Calculated properties

When the reaction CH2C(O)CC(CH)O* → CH2C(O)CCO* + CH* on Ir(211) is calculated with harmonic transition-state theory on optB88-vdW//rev-vdW-DF2 (remark: the same calculation in rev-vdW-DF2 missed its lab check on barriers), the log10 of the forward rate constant in s⁻¹ (200 °C) is 0.2, the log10 of the forward rate constant in s⁻¹ (300 °C) is 2.6, the log10 of the forward rate constant in s⁻¹ (400 °C) is 4.3 and the log10 of the backward rate constant in s⁻¹ (300 °C, per site at unit coverages) is 1.1.
When an O_N center in beta-Si3N4 [P6_3/m, no. 176] (charge -2, spin 1/2, on the N site with 3 Si at a mean 1.74 Å, about C1 symmetry, nucleus: Si with 1 O at 1.68 Å and 3 N at 1.79 to 1.83 Å, 2.92 Å from the atom with the most spin) is calculated with DD-PBE0 on HSE06 geometries (remark: this charge is never the stable one; the isotropic part lacks core polarization), the isotropic ²⁹Si hyperfine coupling a is -308 MHz and the axial ²⁹Si hyperfine coupling b (A∥ = a + 2b) is -17.9 MHz.
When decohesion at a (0001) layer of aluminum atoms substituting for ruthenium in Ru [P6_3/mmc, no. 194] (Al areal density 3.95 nm⁻², i.e. 1 per 4 in-plane primitive cells, uncharged cell, interlayer spacing 2.13 Å at the cut) is calculated with r2SCAN, the largest atomic magnetic moment (at a rigid opening of 0.45 Å) is 0.28 μB, the largest atomic magnetic moment (at a rigid opening of 0.53 Å) is 0.33 μB, the largest atomic magnetic moment (at a rigid opening of 0.65 Å) is 0.38 μB, the largest atomic magnetic moment (at a rigid opening of 0.9 Å) is 0.42 μB, the largest atomic magnetic moment (at a rigid opening of 1.4 Å) is 0.48 μB and the largest atomic magnetic moment (at a rigid opening of 2.2 Å) is 0.55 μB.
When the reaction SiH2Cl2(g) → SiHCl2* + H* (dissociative adsorption; SiHCl2 goes to the Ge atom and H to the Si atom) at two bonded surface atoms (bare Si and bare Ge) on otherwise H-covered Si(110) (1.25 nm² cell) is calculated with transition-state theory on HSE06-D3(BJ)//r2SCAN+rVV10 (remark: r2SCAN+rVV10 missed its lab check on barriers), the log10 of the rate constant of crossing the barrier in s⁻¹ (from the adsorbed state, 800 °C) is 9.7 and the log10 of the rate constant of crossing the barrier in s⁻¹ (from the adsorbed state, 1000 °C) is 10.0.
When SiMe2(NMe2)2 adsorbed on bare monoclinic HfO2(-111) (molecular adsorption, coverage 0.76 nm⁻²) is calculated with r2SCAN+rVV10 (remark: at best metastable, as a reacted form is lower in r2SCAN+rVV10), the shortest bond from adsorbate N to surface Hf is 2.56 Å, the largest change in Si-N bond length on adsorption is 0.094 Å, the largest change in C-N bond length on adsorption is 0.043 Å and the largest change in Si-C bond length on adsorption is -0.019 Å.
We ran RPBE//rev-vdW-DF2 on the reaction Al(acac)(CH3)2* → Al(acac)(CH3)* + CH3* on Al/Ir-terminated IrAl(110) (acac: acetylacetonate) and found that its energy of the transition state relative to the gas-phase reactant is 0.77 eV.
We ran HSE06 on r2SCAN geometries on an O atom (bonded to 1 Ga and 2 Zn; 2.82 Å from the defect) at an O vacancy holding two H (charge 0; as two H on metals; the missing O was bonded to 1 Ga and 2 Zn; nearest metals Zn at 1.7 Å, Ga at 2.2 Å, Zn at 2.6 Å, Zn at 3.3 Å and Ga at 3.7 Å) in low-density amorphous InGaZnO4 (5.53 g/cm³) (remark: such values missed their lab check; a learned potential made the glass; includes a lasting rearrangement of the glass) and found that its quadrupole coupling C_Q of ¹⁷O is 3.89 MHz.
When CH3CH2CH2C* dissociation to CH3CH2CHC* + H* over the Ru/Si-terminated CsCl-type RuSi(110) slab is calculated with r2SCAN+rVV10//rev-vdW-DF2 (remark: not checked against measurements), the reaction energy (each species adsorbed separately) is -0.13 eV.
When B–O bond cleavage in B(OH)2-OSi(OH)3 (a borosilicate glass cluster model) by HCl in aqueous solution (reactants plus 3 explicit H2O, preformed etchant complex conc. 1 M, associative mechanism) is calculated with ωB97M-V/SMD//B3LYP-D4 (remark: this method missed its lab check), the gas-phase electronic part of the Gibbs energy barrier at 25 °C is -27.2 kJ/mol, the continuum solvation part of the Gibbs energy barrier at 25 °C is 60.1 kJ/mol, the zero-point part of the Gibbs energy barrier at 25 °C is 6.5 kJ/mol, the thermal enthalpy part of the Gibbs energy barrier at 25 °C is 1.9 kJ/mol and the entropic (-TΔS) part of the Gibbs energy barrier at 25 °C is 50.1 kJ/mol.
We ran HSE06 on a V_B center in cubic BAs (spin state with total moment 2 μB for defect charge -1 and 1 μB for defect charge -2) (remark: the spin is unsure) and found that its transition level above valence band (-1/-2) is 1.15 eV and its transition level below conduction band (-1/-2) is 0.68 eV.
We ran r2SCAN on an O atom (bonded to 1 Ga and 2 Zn; 3.54 Å from the defect) at an O vacancy (charge 0; the missing O was bonded to 2 Ga and 1 Zn; nearest metals Ga at 1.5 Å, Ga at 1.6 Å, Zn at 2.0 Å, Zn at 2.7 Å and Zn at 3.6 Å) in amorphous Ga-Zn-O with Ga:Zn = 1:2 (remark: not checked against measurements; a learned potential made the glass; with the core hole its sign may differ) and found that its initial-state O 1s binding-energy shift (relative to its element's mean in the defect-free film) is -0.22 eV and its initial-state O 1s binding-energy shift (relative to the same atom without the defect) is 0.04 eV.
We ran r2SCAN-D4//ωB97X-D3(BJ) on dissociative electron attachment to gas-phase SiClBr yielding Br⁻ and SiCl (remark: not checked against measurements) and found that its thermochemical threshold energy at 0 K is 0.45 eV.
We ran r2SCAN+rVV10 on H2O adsorbed on AlN(10-10) with one OH on each top Al and one H on each top N (molecular adsorption, coverage 1.08 nm⁻²) (remark: not checked against measurements; the surface is metastable, as it has a lower form) and found that its adsorption energy (negative if bound) is -0.60 eV.
We ran r2SCAN+rVV10 on a substrate-free (001) film of beta-Ga2O3 (C2/m) made up of 6 cationic layers (2×1 slab supercell, top and bottom each binding 5 H2O per 37 Å² cell, (hkl) in the 12.2 × 3.0 × 5.8 Å setting) (remark: not checked against measurements) and found that its surface stress along the cell's 6.08 Å edge (positive if tensile) is -0.65 N/m, its surface stress perpendicular to the cell's 6.08 Å edge (positive if tensile) is -0.02 N/m and its magnitude of the shear surface stress along the cell's 6.08 Å edge is 0.27 N/m.
We ran PBEsol ΔSCF on r2SCAN+rVV10 geometries on a surface Mo atom (bonded to H and 10 Mo, and to Si of the adsorbate; level with the adsorbate-free surface's top heavy atom; one of 4 alike) beside the adsorbed product of the step Si2H6 → SiH3* + SiH3* on clean Mo(110) surface (at a coverage of 0.89/nm²) (remark: its lab check passed, but had no case like this; the product may have lower forms) and found that its core-level Mo 3d5/2 binding energy (from the Fermi level, calibrated to one measured line) is 227.64 eV and its core-level Mo 3d5/2 binding-energy shift (relative to the substrate's own line) is -0.25 eV.
We ran r2SCAN+rVV10 on wurtzite GaN with B on 8.33% of the cation sites ((0001) film at +2% biaxial strain, one quasi-random Ga44B4N48 cell) (remark: this method missed its lab check) and found that its optical permittivity perpendicular to c is 5.55 and its optical permittivity along c is 5.55.
When HF-induced Si-Cl cleavage in Si(SiH3)3-Cl (halogen-etched Si cluster model, aqueous) (3 additional explicit H₂O, etchant at 1 mol L⁻¹, associative reaction path) is calculated with r2SCAN-D4/SMD//B3LYP-D4 (remark: this method missed its lab check; the change with temperature is unreliable; rough, as its top isn't a saddle; a lower path may exist), the log10 of the Eyring rate per bond in s⁻¹ (80 °C, 1 mol/L of etchant) is 2.1.
When gaseous Ru(acac)2⁺ (quartet, cation of: bis(acetylacetonato)ruthenium) is calculated with PBE0-D3(BJ)//ωB97X-D3(BJ) (remark: an electronic state is unsure), the electronic energy of the doublet relative to the quartet is 0.60 eV.
When tetrakis(dimethylamido)molybdenum adsorbed on bare TiN(100) surface (surface cell area 1.16 nm²) is calculated with r2SCAN+rVV10 (remark: crowded by its periodic images), the change in the cell's dipole moment on adsorption (positive if its positive end points outward) is -0.11 e Å, the change in work function on adsorption is 0.13 eV, the zero-point correction to the adsorption energy is 0.11 eV and the harmonic entropy of adsorption (250 °C, 1 bar) is -276 J/(mol K).
When interstitial O in amorphous In-Ga-Zn oxide (In:Ga:Zn = 3:1:1) (at a site where it rests at charge 0 as a peroxide ion, with O bonded to Ga at 1.89 Å, In at 2.23 Å, and O bonded to Zn at 2.03 Å, In at 2.24 Å, Fermi level at the conduction band minimum, against ½O2) is calculated with HISS (remark: a learned potential made the glass; not checked against measurements, and a related check on crystals missed; one site in one model), the formation energy (charge 0) is 0.35 eV and the formation energy (charge -2) is -1.13 eV.
We ran r2SCAN+rVV10 on H-adsorbed Ni(110) (θ = 8.8 H/nm², initially adsorbate-free surface) (0.68 nm² supercell) (remark: its electronic state is in doubt) and found that its number of broken back bonds in the cell is 0.0.
We ran transition-state theory on optB88-vdW//r2SCAN+rVV10 on the reaction CHO2* + H2O → HCOOH + OH* at a full inhibitor layer of HCOOH (bound by HCOOH → CHO2* + ½ H2; 6.7 per nm²) on clean Cu(111) surface (1.48 nm² supercell, gas pressure 10 Pa) (remark: r2SCAN+rVV10 missed its lab check on layers' densities and losses) and found that its log10 of the reverse rate constant in s⁻¹ (250 °C) is 12.9 and its log10 of the reaction probability per collision (250 °C) is -1.9.
When a surface Si atom (bonded to 4 O, and to O of the adsorbate; 1.5 Å below the adsorbate-free surface's top heavy atom) beside intact adsorbed BuPO3H2 on dried a-SiO2 with strained, exposed Si atoms and 1.4 free OH groups per nm² (at a coverage of 0.69/nm²) is calculated with PBEsol ΔSCF on r2SCAN+rVV10 geometries (remark: its lab check passed, but had no case like this; one small patch, and a learned potential made the glass; the surface is metastable, as it has a lower form; at best metastable, as a reacted form is lower), the core-level Si 2p3/2 binding energy (from the vacuum level of the adsorbate-free surface, calibrated to one measured line) is 109.34 eV and the core-level Si 2p3/2 binding-energy shift (relative to the substrate's own line) is 0.76 eV.
When Al-doped tetragonal ZrO2 (P42/nmc, 12.5% cation substitution, 3.12% of O sites vacant for charge compensation) with dopants sequentially filling adjacent cation planes perpendicular to the b axis of the polar phase (fully relaxed Zr28Al4O62 supercell) is calculated with r2SCAN+rVV10, the mean Born effective charge of Al is 3.22 e, the mean Born effective charge of Zr is 5.31 e and the mean Born effective charge of O is -2.61 e.